formula  symmetry  system  expt.  method  result
Fe6Pd  Pmmm  -  -  r2SCAN meta-GGA  density ρ 8.47 g/cm3; energy relative to competing phases 1 meV/atom; E_coh 4.62 eV atom⁻¹; DOS at the Fermi level 0.43 per eV per atom
Zn₃O₂(CO₃)  P2₁  -  -  r²SCAN+rVV10  density ρ 5.21 g/cm3; energy relative to competing phases 49 meV/atom; E_coh 4.59 eV atom⁻¹
MnPd₄  I4/m  -  -  r2SCAN meta-GGA  density ρ 10.71 g/cm3; energy relative to competing phases 9 meV/atom; E_coh 4.22 eV atom⁻¹; DOS at the Fermi level 0.97 per eV per atom
LuScFe8B2  P6/mmm  -  -  r2SCAN meta-GGA  density ρ 7.57 g/cm3; energy relative to competing phases 83 meV/atom; E_coh 5.01 eV atom⁻¹; DOS at the Fermi level 0.39 per eV per atom
Cu₂MoO₃  P3  -  -  r2SCAN meta-GGA  density ρ 5.64 g/cm3; energy relative to competing phases 59 meV/atom; E_coh 4.98 eV atom⁻¹; DOS at the Fermi level 0.14 per eV per atom
PdC  P2₁/m  without spin polarization  -  r²SCAN+rVV10  density ρ 8.42 g/cm3; E_coh 6.00 eV atom⁻¹; DOS at the Fermi level 0.859 per eV per atom
Cu₃GaO₆  R-3m  -  -  r2SCAN meta-GGA  density ρ 4.56 g/cm3; energy relative to competing phases 152 meV/atom; E_coh 4.00 eV atom⁻¹
CoGaAl  I4/mmm  -  -  r2SCAN meta-GGA  density ρ 5.84 g/cm3; energy relative to competing phases 125 meV/atom; E_coh 3.95 eV atom⁻¹; DOS at the Fermi level 0.28 per eV per atom
Hg₃P₂  R-3m  -  -  r²SCAN+rVV10  density ρ 8.25 g/cm3; energy relative to competing phases 110 meV/atom; E_coh 1.75 eV atom⁻¹
Hg₂ZnO₃  Cc  -  -  r²SCAN+rVV10  density ρ 9.63 g/cm3; energy relative to competing phases 57 meV/atom; E_coh 2.75 eV atom⁻¹
ZrFe₄P₂  P4₂/mnm  -  -  r2SCAN meta-GGA  density ρ 6.96 g/cm3; energy relative to competing phases -7 meV/atom; E_coh 5.06 eV atom⁻¹; DOS at the Fermi level 0.54 per eV per atom
CrRuO₅  P-1  -  -  r²SCAN+rVV10  density ρ 4.22 g/cm3; energy relative to competing phases 119 meV/atom; E_coh 4.91 eV atom⁻¹
Sb(TeO₃)Cl  R32  -  -  r2SCAN meta-GGA  density ρ 4.39 g/cm3; energy relative to competing phases 79 meV/atom; E_coh 3.56 eV atom⁻¹
FeNbTe  F-43m  -  -  r²SCAN+rVV10  density ρ 8.80 g/cm3; energy relative to competing phases 408 meV/atom; E_coh 4.67 eV atom⁻¹; DOS at the Fermi level 0.78 per eV per atom
La₂CoSb₃  P4/nmm  -  -  r²SCAN+rVV10  density ρ 6.88 g/cm3; energy relative to competing phases 137 meV/atom; E_coh 4.55 eV atom⁻¹; DOS at the Fermi level 0.49 per eV per atom
VCr2Cu  P4/nmm  -  -  r2SCAN meta-GGA  density ρ 7.03 g/cm3; energy relative to competing phases 59 meV/atom; E_coh 3.83 eV atom⁻¹; DOS at the Fermi level 0.28 per eV per atom
Na₆Cd₂O₂(O₂)₃  P3m1  -  -  r²SCAN+rVV10  density ρ 3.88 g/cm3; energy relative to competing phases 72 meV/atom; E_coh 3.20 eV atom⁻¹
Mg3NTe2  I4/mmm  -  -  r²SCAN+rVV10  density ρ 4.32 g/cm3; energy relative to competing phases 237 meV/atom; E_coh 3.26 eV atom⁻¹; DOS at the Fermi level 0.04 per eV per atom
Mg₂P₃I  R-3m  -  -  r2SCAN meta-GGA  density ρ 2.24 g/cm3; energy relative to competing phases 151 meV/atom; E_coh 3.04 eV atom⁻¹
Sr2YAlO5  Pbcm  -  -  r2SCAN meta-GGA  density ρ 5.07 g/cm3; energy relative to competing phases 19 meV/atom; E_coh 6.20 eV atom⁻¹
ScBO₃  P2₁  -  ScBO3 (calcite type, R-3c): density 3.45 g/cm³  r2SCAN meta-GGA  density ρ 3.71 g/cm3; energy relative to competing phases 135 meV/atom; E_coh 6.89 eV atom⁻¹
Mo19O48  P2  -  -  r²SCAN+U  density ρ 3.56 g/cm3; energy relative to competing phases 45 meV/atom
LuCu₃O₄  Pm-3n  -  -  r²SCAN+U  density ρ 8.25 g/cm3; DOS at the Fermi level 0.221 per eV per atom
Sr₂ZnO₂(SeO₄)  P2₁2₁2₁  -  -  r2SCAN meta-GGA  density ρ 4.31 g/cm3; energy relative to competing phases 60 meV/atom; E_coh 4.45 eV atom⁻¹